[DFT-r2SCAN] D011 nickel trialuminide, Ga substitutional on Ni, site fraction 1/8: ΔE_sub = 2.4 eV
[DFT (LDA)] Sc3In2GaN6 in P-3m1, P substituting for N (next to 3 Ga and 3 In), 1 in 18 (remark: doubtful: it includes the strain energy of another functional's geometry): ΔE_sub = 1.5 eV